bare amorphous Al2O3 substrate, surface O atom (bonded to 2 Al, and to Ga of the adsorbate; level with the adsorbate-free surface's top heavy atom) beside intact adsorbed GaMe3, at a coverage of 0.90/nm² / HSE06 ΔSCF on r2SCAN+rVV10 geometries (remark: its lab check passed, but had no case like this; one small patch, and a learned potential made the glass; partly dissociated, with a bond stretched by over 18%; at best metastable, as a reacted form is lower) / O 1s binding energy (referenced to the vacuum level of the adsorbate-free surface, calibrated to one measured line): 536.44 eV / O 1s binding energy shift relative to the substrate peak: -0.39 eV
polar orthorhombic (Pca21) Hf0.5Zr0.5O2 with Y on 12.5% of the cation sites and compensating vacancies on 3.12% of the O sites, (111) epitaxial film, biaxial strain of +2%, alloy modelled by one Hf14Zr14Y4O62 SQS, spatially uniform switching by oxygen transit through the metal planes, via Pbcm / r2SCAN+rVV10 (remark: the polar phase is strongly distorted) / average relative displacement of anions and cations on polarization reversal: 0.825 Å / average dynamical charge per anion along the switching path: -2.01 e
clean m-ZrO2(-111) surface with an adsorbed W_6 cluster, before reaction with the surface / rev-vdW-DF2 (remark: the same calculation in r2SCAN+rVV10 missed its lab check; rests on an intact structure that is metastable against reacting with the surface) / energy difference between heaped or upright and flat-lying structures (former minus latter): -1.36 eV
amorphous Ga-Zn mixed oxide with a molar Ga-to-Zn ratio of 5:1, O atom (of a hydroxyl; neighbours Ga at 1.82 Å (which has 4 O), Ga at 1.97 Å (6 O); H at 0.979 Å; 0.98 Å from the defect) at interstitial H (charge +1; as a hydroxyl; nearest metals Ga at 2.3 Å, Ga at 2.4 Å, Ga at 2.5 Å, Ga at 2.5 Å and Ga at 3.1 Å), 1 eV smearing, energy calibration from the experimental ZnO peak position / r2SCAN with a full core hole (remark: not checked against measurements; a learned potential made the glass) / X-ray absorption cross-section σ at O K-edge peak 1 of 3: 1.43 Mb / O K-edge XAS intensity at the top of peak 2 of 3 (as a cross section): 0.68 Mb / σ_peak (O K-edge XAS, peak 3 of 3): 0.51 Mb
beta-Ga2O3 in C2/m, Pt on Ga's site, charge 0, spin 1/2, on the Ga site with 6 O at a mean 2.00 Å, about C1 symmetry, nucleus: Ga with 6 O at 1.94 to 2.06 Å, 3.1 Å from the atom with the most spin / DD-PBE0 on HSE06 geometries (remark: the sign means little, as η is near 1) / CQ(⁶⁹Ga): 6.81 MHz
cristobalite-like GeSe2 in I-42d, tetragonal, Ca at the Ge position (CaGe) / HSE06 (remark: the host's gap may be too narrow) / (0/2−) thermodynamic transition level above the valence band edge: 1.26 eV / (0/2−) thermodynamic transition level below the conduction band edge: 1.18 eV
InGaZnO4 (amorphous, surface OH: 6.9 nm⁻²), band of the O-H stretch of OH bonded to Ga (one mode per cell) at the reacting site before the step O-H* + O-AlMe2* → (O)2AlMe* + CH4 (earlier: AlMe3 monomer binds at O-H and loses Me as CH4), 1.2 nm² surface cell / rev-vdW-DF2 (remark: such values missed their lab check in r2SCAN+rVV10; one small patch, and a learned potential made the glass) / wave number (harmonic): 3671 1/cm
rutile SnO2 in P4_2/mnm, tetragonal, F–N complex (FO–NO), charge 0, C2v symmetry, local vibrational mode: the highest of 3 / r²SCAN (remark: its lab check passed, but had no case like this; may lie within the host's longitudinal optical band) / wave number within the harmonic approximation: 818 1/cm / ν̃_harm (¹⁴N → ¹⁵N at the defect's N): 796 1/cm
gallium arsenide (GaAs), Se–Si complex (SeAs–SiAs), charge 0, Cs symmetry, atom: the defect's Si, with 4 Ga as neighbours / r²SCAN / ωE (stiffest axis, all other atoms clamped): 363 1/cm / Einstein-oscillator wavenumber ν̃_E for one atom vibrating along its second-stiffest axis in an otherwise rigid lattice: 361 1/cm / lowest vibrational wavenumber from the single-atom partial Hessian (all other atoms frozen): 344 1/cm
zinc-blende ZnS in F-43m, cubic, H interstitial (H(i)), μ_tot(q = +1) = 0 μB, μ_tot(q = 0) = 1 μB / HISS (remark: one charge is never the lowest (negative U)) / generalised configuration coordinate offset ΔQ between the +1 and 0 charge states: 7.61 amu^½ Å / maximum atomic displacement between charge states +1 and 0: 2.28 Å
fluorinated m-HfO2(001) with 7.6 bridging F/nm², N atom (bonded to 2 C and Hf; one of 2 alike) of intact adsorbed Hf(NMe2)4, at a coverage of 0.95/nm² / HSE06 ΔSCF on r2SCAN+rVV10 geometries (remark: its lab check passed, but had no case like this; one of several forms of this termination; the surface is metastable, as it has a lower form) / N 1s binding energy (referenced to the vacuum level of the adsorbate-free surface, calibrated to one measured line): 403.33 eV
amorphous In-Ga-Zn oxide (In:Ga:Zn = 1:3:6), Ga atom (bonded to 4 O; 2.39 Å from the defect) at interstitial H (charge -1; as a hydroxyl; nearest metals Zn at 2.2 Å, Zn at 2.4 Å, Ga at 2.4 Å, Zn at 2.7 Å and Zn at 2.8 Å) / r²SCAN (remark: not checked against measurements; a learned potential made the glass; metals trap two of the electrons, and in HSE06 such forms are almost never as stable as charge +1; includes a lasting rearrangement of the glass; without the cell's charged background, about 0.2 eV higher per unit of positive charge; with the core hole its sign may differ) / initial-state contribution to the Ga 1s binding energy shift from the average over Ga atoms in the defect-free film: 0.42 eV / initial-state Ga 1s core-level binding energy shift relative to the same atom in the defect-free structure: 0.33 eV
zinc-blende ZnSe in F-43m, interstitial Pd / r²SCAN / Bader charge of the Pd atom in charge state +2: 0.14 e / Bader charge of the Pd atom in charge state +1: 0.10 e / Bader charge of the Pd atom in charge state 0: -0.20 e
O vacancy with added S near the amorphous SiO2/amorphous InGaZnO4 interface, depth in a-SiO2 = 0.3 Å, relative to interface 1 / r²SCAN (remark: one site in one model; a nearby site is lower; a lower state of another sort isn't counted; not checked against measurements) / E_bind of S (isolated-atom reference, positive = stable against loss of the atom), EF at mid-gap of amorphous InGaZnO4: 2.52 eV / S binding energy with EF at the conduction band edge of a-InGaZnO4 (free-atom reference, positive = bound): 4.03 eV
zirconium silicide (ZrSi2) in Cmcm, orthorhombic, Pt solute, rich limits from the elemental reference phases or the onset of spontaneous vacancy formation, neglecting secondary compound phases / r²SCAN (remark: not checked against measurements) / equilibrium Ea for interstitial diffusion from the ground-state site, Zr-rich: 3.77 eV / equilibrium Ea for interstitial diffusion from the ground-state site, Si-rich: 2.97 eV
amorphous In-Ga-Zn-O (In:Ga:Zn = 1:1:2), hydroxyl's H at interstitial H (charge -1; with two electrons trapped on metals) / LAK on r2SCAN geometries (remark: such values missed their lab check, which had only other elements; a learned potential made the glass; most sites may ionize in a larger cell; some sites aren't minima in HSE06; most sites include a lasting rearrangement of the glass; most sites are probably less stable than at charge +1) / arithmetic mean of the ²H C_Q magnitudes at 33 sites: 0.233 MHz / unsigned quadrupolar coupling C_Q of the ²H nucleus, lowest value among 33 sites: 0.113 MHz / largest absolute ²H quadrupole coupling constant C_Q among 33 sites: 0.304 MHz / 1σ spread in the magnitude of C_Q(²H) across 33 sites: 0.052 MHz / arithmetic mean of the ²H C_Q magnitudes at the 3 sites where the O carrying the H is bound to 1 Ga and 1 Zn: 0.196 MHz / arithmetic mean of the ²H C_Q magnitudes at the 3 sites where the O carrying the H is bound to 2 In and 1 Ga: 0.195 MHz
amorphous In-Zn mixed oxide with a molar In-to-Zn ratio of 1:3, O atom (bonded to 2 In and 2 Zn; 2.71 Å from the defect) at an O vacancy holding two H (charge +2; as one H on metal and a hydroxyl; the missing O was bonded to 3 In and 1 Zn; nearest metals Zn at 1.7 Å, In at 2.0 Å, In at 2.6 Å, In at 3.0 Å and In at 3.6 Å) / r²SCAN (remark: such values missed their lab check; a learned potential made the glass) / oxygen-17 quadrupolar coupling C_Q: -3.06 MHz / EFG asymmetry parameter η: 0.11
Zn at the (20-21)[1-210] symmetric tilt boundary in hexagonal close-packed Ru, replacing Ru, 4.18 solute atoms per nm² / LAK + Landauer transport (remark: the same calculation in r2SCAN missed its lab check on pure metals' clean boundaries; may not be converged) / excess specific resistance relative to the clean boundary: 0.233 fΩ m² / RA: 0.700 fΩ m² / mean reflection coefficient for electrons: 51.3 % / Landauer–Büttiker conductance per unit area: 0.7331 ×10¹⁵ S/m²
amorphous In-Zn mixed oxide with a molar In-to-Zn ratio of 2:1, O atom (of a hydroxyl; neighbours Zn at 2.12 Å (which has 4 O), In at 2.17 Å (6 O), In at 2.30 Å (6 O); H at 0.979 Å; 0.98 Å from the defect) at interstitial H (charge -1; as a hydroxyl; nearest metals Zn at 2.5 Å, In at 2.5 Å, Zn at 2.5 Å, In at 2.9 Å and Zn at 3.1 Å) / LAK ΔSCF on r2SCAN geometries (remark: a learned potential made the glass; it may ionize in a larger cell; metals trap two of the electrons, and in HSE06 such forms are almost never as stable as charge +1; without the cell's charged background, about 0.2 eV higher per unit of positive charge) / ΔBE(O 1s) relative to the O mean in the defect-free film: 1.47 eV
the reaction Cu(hfac)2* → Cu(CF3C(O)CC(CF3)O)(hfac)* + H* on Al-terminated θ-CuAl2(001) precovered with 10.9 H per nm², 1.83 nm² cell, hfac: hexafluoroacetylacetonate / rev-vdW-DF2 (remark: the barrier may be too high, as the path starts above the reactants' lowest state; the surface itself rearranges; the layer rearranges into a higher form than its reference, and a lower one may exist; a lower path, on which other bonds change too, may exist; further bonds break past the saddle) / d(C–H) at the transition state for the bond being cleaved: 1.78 Å / imaginary frequency of the transition state (magnitude, rigid slab): 920 1/cm / Bader charge on the adsorbate in the transition state (net): -5.05 e / ZPE correction to the forward barrier: -0.26 eV
2H-MoS2 (P63/mmc) with a substitutional Nb_Mo density of 5.8×10²⁰ cm⁻³ (3.12% of the Mo sublattice), layered bulk crystal, periodically repeated neutral dopants, lattice parameters fixed at the undoped r2SCAN+rVV10 values / r2SCAN+rVV10 (remark: not checked against measurements) / average relative lattice constant change expected on relaxing the supercell: -0.057 % / strain along the c axis if the cell were allowed to relax: -0.687 % / eigenstrain perpendicular to the c axis: 0.258 % / ratio of linear lattice strain to dopant concentration, ε/N: -0.99 Å3 / theoretical strain-only band gap change ΔEg on doping: -0.041 eV
a free-standing (100) film of 6 cation layers cut from polar orthorhombic (Pca21) HfO2, polar axis c, 1×2 cell, bare, doped with 2 Sm for Hf and 1 O vacancy per 51 Å² cell, dopants in the outermost cation layer / r2SCAN on r2SCAN+rVV10 geometries (remark: not checked against measurements; the doped film is only metastable) / Sm doping energy relative to bixbyite Sm2O3 as reactant and monoclinic HfO2 as product: -0.024 eV per Sm / vacuum-level offset of the doped film minus that of the undoped film (dopant-side face relative to the opposite face): -1.46 eV
abstraction reaction Nb(CH3)3Cl2 + O → Nb(CH2)(CH3)2Cl2 + OH in the gas phase / transition-state theory with Eckart tunneling on ωB97M-V//ωB97X-D3(BJ) (remark: not checked against measurements; the pair may be trapped as a complex) / log₁₀ of the rate coefficient in cm³ molecule⁻¹ s⁻¹ at 100 °C in the high-pressure limit: -13.1 / log₁₀ of the rate coefficient in cm³ molecule⁻¹ s⁻¹ at 200 °C in the high-pressure limit: -12.7 / log₁₀ of the rate coefficient in cm³ molecule⁻¹ s⁻¹ at 300 °C in the high-pressure limit: -12.4 / log₁₀ of the rate coefficient in cm³ molecule⁻¹ s⁻¹ at 400 °C in the high-pressure limit: -12.1
3C-SiC, Cu at the C position (CuC), neutral defect with 3 unpaired electrons / PBEsol (partly with r2SCAN force constants) + T-matrix and Boltzmann transport (remark: the same calculation in r2SCAN missed its lab check; leaves out scattering by the defect's spin or reorientation; may not be converged in the phonon mesh; from a small supercell, whose images affect the defect strongly) / defect concentration for a 10% reduction in lattice thermal conductivity at room temperature: 2.2e+18 per cm³ / defect concentration for a 50% reduction in lattice thermal conductivity at room temperature: 5e+19 per cm³
aluminum nitride (AlN), P at the Al position (PAl), μ_tot(q = 0) = 0 μB, μ_tot(q = -1) = 1 μB / r²SCAN (remark: one charge is never the lowest (negative U); such energies were too low in their lab check) / vertical photoionisation energy for electron release from charge state -1: 2.50 eV / Eem for hole capture at q = -1 (vertical, if radiative): 2.41 eV
reaction Ir(EtCp)(chd)* → Ir(cyclo[C(CHCH3)CHCHCHCH])(chd)* + H* on Ir(211) precovered with 7.7 NH per nm², 1.82 nm² cell, chd: 1,3-cyclohexadiene / rev-vdW-DF2 (remark: this method missed its lab check on clean surfaces' barriers) / TS energy vs. gas-phase reactant: -0.91 eV
amorphous Ga-Zn mixed oxide with a molar Ga-to-Zn ratio of 2:1, O atom (bonded to 2 Ga and 2 Zn; 2.92 Å from the defect) at an O vacancy (charge 0; the missing O was bonded to 2 Ga and 1 Zn; nearest metals Ga at 1.4 Å, Ga at 1.7 Å, Zn at 2.1 Å, Ga at 3.5 Å and Ga at 3.8 Å) / LAK on r2SCAN geometries (remark: such values missed their lab check; a learned potential made the glass; the sign means little, as η is near 1) / oxygen-17 quadrupolar coupling C_Q: 2.87 MHz
a-Rh35Ta65, rapidly cooled from the liquid state / r2SCAN on PBEsol geometries (remark: a learned potential made the glass) / approx. PDOS_Rh(EF)/ΣPDOS(EF): 29 % / approx. PDOS_Ta(EF)/ΣPDOS(EF): 71 %
amorphous Ga-Zn mixed oxide with a molar Ga-to-Zn ratio of 1:1, Zn atom (bonded to 4 O; 3.02 Å from the defect) at an O vacancy holding one H (charge -1; as H on metal; the missing O was bonded to 2 Ga and 1 Zn; nearest metals Ga at 1.4 Å, Ga at 2.0 Å, Zn at 2.0 Å, Ga at 3.3 Å and Ga at 3.5 Å) / r²SCAN (remark: not checked against measurements; a learned potential made the glass; metals trap two of the electrons; includes a lasting rearrangement of the glass; without the cell's charged background, about 0.2 eV higher per unit of positive charge; with the core hole its sign may differ) / initial-state contribution to the Zn 1s binding energy shift from the average over Zn atoms in the defect-free film: -0.03 eV / initial-state Zn 1s core-level binding energy shift relative to the same atom in the defect-free structure: 0.06 eV
Se-doped AlSb (F-43m, 5.4×10²⁰ cm⁻³, 3.12% of Sb sites substituted), regular array of uncharged dopant atoms, r2SCAN+rVV10-optimized cell of the undoped host, spin-orbit effects omitted / TASK on r2SCAN geometries (remark: not checked against measurements; its carriers are neither clearly free nor bound) / EV(doped) − EV(undoped) with the host cores aligned: -0.057 eV / Bloch spectral weight of the VB edge: 97 % / Se share of the VB edge: 0.7 %
ordered GeSe0.25S0.75 in P-1, triclinic, I at the Se position (ISe), ordered alloy / HSE06 (remark: this method missed its lab check) / (+/−) thermodynamic transition level above the valence band edge: 1.44 eV / (+/−) thermodynamic transition level below the conduction band edge: 0.19 eV
TaAl3 in I4/mmm, D022 structure, under a constant hydrostatic pressure of 4 GPa, in tension along [100], other stresses relaxed, stress and strain counted from the hydrostatic state / GGA-PBEsol (remark: past the first instability in r2SCAN) / σ_true at 13.8% tensile strain: 22.2 GPa / σ_true at 14.4% tensile strain: 21.9 GPa / σ_true at 15% tensile strain: 20.7 GPa